When a substitutional Ir impurity at the Zr site in baddeleyite (ZrO2) (charge 0, spin 1/2, about C1 symmetry, nucleus: Zr with 7 O at 2.06 to 2.32 Å, 3.36 Å from the atom with the most spin) is calculated with DFT-HSE06 (remark: not checked against measurements), the ⁹¹Zr quadrupole coupling constant C_Q is -25.0 MHz and the EFG asymmetry (V_xx − V_yy)/V_zz is 0.33.